Calculated properties

InGaZnO4 (amorphous, low density, 4.75 g/cm³), O atom (neighbours Ga at 1.82 Å (which has 3 O), Ga at 1.89 Å (4 O), In at 2.22 Å (5 O); 2.98 Å from the defect) at an O vacancy (charge +2; the missing O was bonded to 1 Ga and 2 Zn; nearest metals Ga at 2.5 Å, Zn at 2.8 Å, Zn at 2.9 Å, In at 3.0 Å and Ga at 3.7 Å), spectrum broadened by 1 eV, photon energies calibrated using the experimental ZnO peak | LAK with a full core hole on r2SCAN geometries (remark: not checked against measurements; a learned potential made the glass) | O K-edge σ_abs at peak 1 of 4 1.06 Mb | σ_abs at O K-edge peak 2 of 4 0.78 Mb | O K-edge XANES peak cross-section (peak 3 of 4) 0.73 Mb | O K-edge NEXAFS peak height (absolute cross section, 4th of 4 peaks) 0.45 Mb